DFT results

## triclinic Ca16CoO32Si7 in P1
HSE06, on r2SCAN's cells results
volume deformation potential aV of the HSE06 gap: -1.40 eV
HSE06 bandgap pressure coefficient dE_g/dP: 13.1 meV per GPa